Computed values

Compound	Space group	System	Method	Remark	Result
Ni5CuIn9	P31m	-	BEEF-vdW	doubtful: it includes the strain energy of another functional's geometry	formation energy per atom -0.09 eV per atom
lead manganese bismuth oxide Pb3MnBi2O9	P-3m1	lattice parameters set to Ba3MnBi2O9 values	HSEsol	-	computed band gap E_g 0.00 eV
FePt3Cd2	P4/mmm	-	DFT (PBEsol)	-	computed band gap E_g 0.00 eV
Sc-Ti-Pd compound ScTiPd6	P4/mmm	(001)-plane biaxial strain: +2%, cell clamped out of plane	r2SCAN meta-GGA	doubtful	near-Fermi-level density of states (DOS, window half-width ≈ 0.2 eV) 0.469 states/eV per atom
Mn-Au compound MnAu2	C2/m	-	r2SCAN meta-GGA	-	formation energy per atom -0.25 eV per atom
titanium aluminum oxide TiAlO3	Pnma	biaxially strained by +1.5% in the (001) plane	DFT (PBEsol)	-	reflectance at 589 nm 13.04 %; 589 nm refractive index 2.088; optical extinction coefficient at a wavelength of 589 nm 0.262; 193 nm refractive index 2.377; optical extinction coefficient at a wavelength of 193 nm 1.355
molybdenum niobium arsenide MoNbAs3	C2/m	-	r²SCAN+D3(BJ)-ATM	-	near-Fermi-level density of states (DOS, window half-width ≈ 0.2 eV) 0.428 states/eV per atom
wolframite-type InVO4	P2/c	biaxially strained by +2% in the (100) plane	HSE06 hybrid DFT	-	computed minimum direct energy gap 2.890 eV
Ca2Ni4AgSb3	P-4m2	-	HSE06 hybrid DFT	-	near-Fermi-level density of states (DOS, window half-width ≈ 0.2 eV) 0.384 states/eV per atom
Nb-Pt compound NbPt	Pm-3m	-	WC	without LO-TO splitting	highest-frequency Γ mode without LO–TO splitting 29 cm^-1
Te2Se	P63mc	-	HSE06+D3	-	average electron effective mass 0.12 m_e
MoCo2Pt	I4/mmm	at 10 GPa	DFT-LDA	-	magnetic moment 0.00 μB per atom